Computed values

SrIn2SnO6 [R-3]; r2SCAN (remark: doubtful); hole eff. mass (directional harmonic avg.) 2.319 m_0
F [R-3m], 2 GPa; r2SCAN+D4 (remark: doubtful); hole eff. mass (directional harmonic avg.) 3.846 m_0
H2CdF4 [C2/m], 5 GPa; r2SCAN; hole eff. mass (directional harmonic avg.) 3.005 m_0
Na2ScBiSe2S2 [P2/m], +1% biaxial strain in the (001) plane; PBEsol; hole eff. mass (directional harmonic avg.) 0.393 m_0; median energy of optical excitations 4.043 eV; E_strain 1.361 meV per atom; avg. in-plane stress (+ = tension) 1.017 GPa
β-oxygen (O); LDA (remark: doubtful); hole eff. mass (directional harmonic avg.) 3.067 m_0
Sc2VPO8 [I-4m2]; vdW-DF3-opt2; hole eff. mass (directional harmonic avg.) 4.960 m_0
SrTiPb2O6 [F-43m]; PBEsol (remark: doubtful); hole eff. mass (directional harmonic avg.) 1.334 m_0
In2Al4As5Sb [P3m1]; SCAN; hole eff. mass (directional harmonic avg.) 0.211 m_0
pyrochlore In2Si2O7, -1% biaxial strain parallel to (001); PBEsol (remark: doubtful); hole eff. mass (directional harmonic avg.) 1.563 m_0
ZnSe [P4_2/mnm]; r2SCAN; hole eff. mass (directional harmonic avg.) 0.419 m_0 [experimental value: ZnSe (zincblende, F-43m): hole mass = 0.6 m_e]
AgAlSiSe4 [I-4]; SCAN; hole eff. mass (directional harmonic avg.) 0.944 m_0
ordered Si0.5Ge0.5O2 [P2_1/c], lattice fixed to that of TiGeO4; SCAN; hole eff. mass (directional harmonic avg.) 1.449 m_0
Cs2KYBr6 [Fm-3m], +2.4% biaxial strain parallel to (001); HSE06 (remark: doubtful); hole eff. mass (directional harmonic avg.) 1.993 m_0
AlGa4NP4 [P1], -2.4% biaxial strain in the (001) plane; AK13; hole eff. mass (directional harmonic avg.) 0.453 m_0
monoclinic ZrO2; r2SCAN (remark: doubtful); hole eff. mass (directional harmonic avg.) 2.644 m_0
C6H3F3 [C2/c]; LDA (remark: doubtful); hole eff. mass (directional harmonic avg.) 6.239 m_0